Calculated properties

We ran optB86b-vdW on SrCa2TeSe2 in Cm, no. 8 (remark: doubtful: it includes the strain energy of another functional's geometry) and found that its ΔE_mix vs. P-3m1 SrCa2Te3 and P-3m1 SrCa2Se3 is 22.86 meV per atom.